We ran DFT (r2SCAN) on Au8Sb [I4/mmm] and found that its intraband plasma frequency is 5.65 eV, its rms Fermi velocity ⟨v_F²⟩^(1/2) is 8.58 ×10⁵ m/s, its ρ0 × λ is 14.0 ×10⁻¹⁶ Ω m², its min. plasma freq. is 5.41 eV, its maximum Drude plasma frequency is 6.11 eV and its resistivity × MFP along the best axis is 11.9 ×10⁻¹⁶ Ω m². We ran r2SCAN+rVV10 on PuO2(SeO3) [P21/m, no. 11] and found that its m* of holes at 4° from the a-axis is 3.8 mₑ, its hole eff. mass (b direction) is 4.7 mₑ and its effective mass of holes at 4° to the ab-plane normal is 14 mₑ. We ran DFT (r2SCAN) on Li3SrTcN3 [R-3, no. 148] and found that its cell volume per atom is 12.1 Å³/atom. We ran DFT (r2SCAN) on Pd6Pt2Ge [P-1, no. 2] and found that its interband contribution to ε2 at 3 eV is 11 and its interband contribution to ε2 at 5 eV is 5.9. We ran r2SCAN+U on Cu2Fe3V(PO4)6 [P1] and found that its net magnetization is 0.14 μ_B/atom. We ran r2SCAN+U shifted to the HSE06 gap on ZnCr2O6 [C2/m] and found that its principal refractive index at 589 nm (axis inclined 3° to c) is 2.28, its refractive index n along [010] at λ = 589 nm is 2.43 and its refractive index at 589 nm nearly parallel to a* is 2.50. When MnV3(PO4)6 [P1, no. 1] is calculated with r2SCAN+U, the conduction-band effective mass is 3.50 mₑ. When recoil-free γ-ray resonance absorption by tin-119 in BaAgAl2Sn [I4mm, no. 107] is calculated with DFT (r2SCAN), the Sn isomer shift δ (vs. CaSnO3 or SnO2) is 1.96 mm/s, the electric quadrupole splitting at the tin nucleus is 0.26 mm/s, the Vzz(Sn) is -3.19 ×10²¹ V/m² and the Sn quadrupolar asymmetry parameter ηQ is 0.00. When Ni3Zn2In [P4/mmm] is calculated with DFT (r2SCAN), the elastic constant C11 is 165 GPa, the elastic constant C12 is 161 GPa, the elastic constant C13 is 142 GPa, the elastic constant C33 is 185 GPa, the elastic constant C44 is 94.4 GPa and the elastic constant C66 is 96.3 GPa. When RbCeNiS3 [Cmcm, no. 63] is calculated with r2SCAN+rVV10 shifted to the HSE06 gap, the refractive index extrapolated to infinite wavelength is 2.63, the electronic contribution to the dielectric constant is 6.93, the n at 589 nm is 3.13, the long-wavelength birefringence is 0.636, the Δn at 589 nm is 1.214 and the threshold energy for direct absorption of 1 per micrometer is 1.66 eV. When LiPr4CuO8 [Cmmm, no. 65] is calculated with DFT (r2SCAN), the energy separation ΔE to the next valence band is 0.62 eV. When PbU2S5 [P21/c, no. 14] is calculated with DFT (r2SCAN), the average net Bader charge per Pb atom is 1.14 e, the average net Bader charge per U atom is 2.14 e and the average net Bader charge per S atom is -1.08 e. When Cs2AuBr4 [P4/mmm, no. 123] is calculated with r2SCAN+rVV10, the effective mass of conduction electrons within the a–b plane is 3.4 mₑ. When Y6Cu5Ga [Cmmm] is calculated with DFT (r2SCAN), the Y 4d contribution to N(EF) in states per eV per Y atom is 0.65, the Cu 3d contribution to N(EF) in states per eV per Cu atom is 0.080, the Ga 4s contribution to N(EF) in states per eV per Ga atom is 0.018 and the Ga 4p contribution to N(EF) in states per eV per Ga atom is 0.51. When Tl3Y2NpTe6 [C2/m] is calculated with r2SCAN+rVV10, the me* (DOS) is 2.8 mₑ, the 300 K effective density of conduction-band states NC is 1.1e+20 per cm³, the energy offset of the next same-spin conduction band is 0.10 eV, the hole effective mass is 0.29 mₑ, the DOS effective mass m*_DOS (holes) is 0.28 mₑ and the valence band effective density of states Nv at room temperature is 3.8e+18 per cm³. We ran DFT (r2SCAN) on GdTcRhSi2 [I-4m2, no. 119] and found that its net magnetization is 1.48 μ_B/atom.